Computed values

[DFT-r2SCAN] K2LaAcO4 (#10): electron mass (at 8° from [101]) = 0.53 m_e, electron mass (along b) = 0.64 m_e, electron mass (at 8° from [10−1]) = 0.76 m_e